DFT results

Al in Fm-3m by rSCAN → density of states within about 0.2 eV of the Fermi level 0.357 states/eV per atom, mean Fermi velocity 15.41 10⁵ m/s
MoPt2-type VNi2 (001), 7.4 Å slab by DFT-PBEsol → density of states within about 0.2 eV of the Fermi level 1.368 states/eV per atom
Cu2TlS2 (101) in I4/mmm, tetragonal, 3.6 Å slab by DFT-r2SCAN → density of states within about 0.2 eV of the Fermi level 0.284 states/eV per atom
NiAs-type CrTe (10-10), 14.3 Å slab by DFT-PBE → density of states within about 0.2 eV of the Fermi level 0.497 states/eV per atom, spin polarisation near the Fermi level 50.09 %, largest spin moment on one atom 3.460 μB
Ti3SeS2 in Cm, (010) surface, 9.8 Å film by DFT-PBEsol → density of states within about 0.2 eV of the Fermi level 0.801 states/eV per atom
cubic VC (001), 16.6 Å slab by DFT-PBE → density of states within about 0.2 eV of the Fermi level 0.574 states/eV per atom
AuCu3-type LaTl3 by PW91 → density of states within about 0.2 eV of the Fermi level 0.466 states/eV per atom
rutile VO2 in P42/mnm, tetragonal by DFT-PBE → density of states within about 0.2 eV of the Fermi level 0.514 states/eV per atom, spin polarisation near the Fermi level 98.01 %, largest spin moment on one atom 1.034 μB
Hf2CH (10-10) in R-3m, rhombohedral, 4.7 Å slab by DFT-PBEsol → density of states within about 0.2 eV of the Fermi level 0.640 states/eV per atom
Mo3Ag2 (100) in C2/m, monoclinic, 13.6 Å slab by DFT-PBEsol → density of states within about 0.2 eV of the Fermi level 0.705 states/eV per atom
WP in P-6m2, hexagonal by revPBE → density of states within about 0.2 eV of the Fermi level 0.373 states/eV per atom, mean Fermi velocity 6.961 10⁵ m/s
Ni2SeS in P-6m2, hexagonal by DFT-PBE → density of states within about 0.2 eV of the Fermi level 0.663 states/eV per atom, mean Fermi velocity 3.597 10⁵ m/s
TaNbC2 in P-6m2, (11-20) surface, 3.7 Å film by DFT-PBE → density of states within about 0.2 eV of the Fermi level 0.292 states/eV per atom
NbReSi (10-10) in P-62m, hexagonal, 5.9 Å slab by DFT-r2SCAN → density of states within about 0.2 eV of the Fermi level 0.858 states/eV per atom
TiMoNi4 (110) in C2/m, monoclinic, 5.0 Å slab by DFT-PBE → density of states within about 0.2 eV of the Fermi level 1.239 states/eV per atom
HfTiMo2C4 (010) in C2/m, monoclinic, 4.7 Å slab by DFT-r2SCAN → density of states within about 0.2 eV of the Fermi level 0.363 states/eV per atom